DFT results

formula & case & method & remark & effective correlation energy U for defect charge q = -2 [eV] & effective correlation energy U for defect charge q = -3 [eV] \\
\hline
V_Si near the SiO$_{2}$/4H-SiC(1$\bar{1}$00) interface & 4H-SiC region, 5.5 Å from interface no. 1, 4 C in the site's first coordination shell & r²SCAN & one site in one model; the same calculation in HSE06 missed its lab check & 0.44 & 0.44 \\